Simulation summary

- ordered W0.5Mo0.5Te2, sheet: r2SCAN+SOC electron affinity 3.6 eV
- ordered AlP0.6As0.4 (R3m): GGA-PBE elastic constant C13 38.22 GPa, elastic constant C33 152.0 GPa, elastic constant C44 38.76 GPa
- PdAuSn2 (P-3m1), +1.5% uniaxial strain along [0001]: PET-OMat-S (machine-learned potential) volume 22 Å³/atom
- CrSBr (chromium thiobromide), sheet, +1.2% uniaxial strain in its plane, at right angles to a shortest lattice vector: PBEsol+U largest spin moment on one atom 3.047 μB
- EuCu4P2 (P4_2/mnm): PBE+U largest spin moment on one atom 6.660 μB
- HfTaN2 (P-6m2), at 8 GPa: PW91 density of states within about 0.2 eV of the Fermi level 0.312 states/eV per atom, mean Fermi velocity 5.030 10⁵ m/s
- LiLaTi2O6 (I-42m), at 3 GPa: r²SCAN (remark: doubtful) hole mass (harmonic mean over directions) 2.379 m_e
- SnGeSeTe (Pmn2_1), -0.75% uniaxial strain along [100]: GLLB-SC hole mass (harmonic mean over directions) 0.209 m_e
- MnZnPI (Cm): PET-OMat-S (machine-learned potential) (remark: doubtful) shear modulus (Hill average) 11.05 GPa, Young's modulus (Hill average) 29.56 GPa, Poisson's ratio (Hill average) 0.338, longitudinal speed of sound in a polycrystal 3.250 km/s, transverse speed of sound in a polycrystal 1.608 km/s, elastic Debye temperature 179.1 K
- CrMoN2 (P-3m1): revPBE density of states within about 0.2 eV of the Fermi level 0.648 states/eV per atom, mean Fermi velocity 4.523 10⁵ m/s
- Sc3B2N5 (I4/mmm): GGA-PBEsol volume 10 Å³/atom
- Cs2GeSnCl6 (P4/mmm): GGA-PBEsol (remark: doubtful: the gap is so narrow that the bands may be inverted) mean electron effective mass 0.13 m_e
- K2TaVS6 (P4/mmm): SevenNet-0 (machine-learned potential) volume 22 Å³/atom
- YScIn2N4 (C2): LDA (remark: doubtful: it includes the strain energy of another functional's geometry) formation energy -1.1 eV/atom
- CdSiAs2 (cadmium silicon diarsenide) (I-42d), on the lattice of ZnSiAs2: HSE06@PBE theoretical band gap 1.9 eV; vs expt.: CdSiAs2 (chalcopyrite, I-42d): band gap = 1.52 eV (300 K, direct, undoped)
- Au4In7Sb (Amm2), +3% uniaxial strain along [010]: vdW-DF2 density of states within about 0.4 eV of the Fermi level 0.333 states/eV per atom